Computed values

| crystal | symmetry | case | theory | lowest Γ-point phonon frequency excluding acoustic modes (imaginary reported as negative) [cm-1] |
|---|---|---|---|---|
| HfMn3P2 | I4mm, no. 107 | at the lattice parameters of HfTi3P2 | MACE-MPA-0 (machine-learned potential) | 92.22 |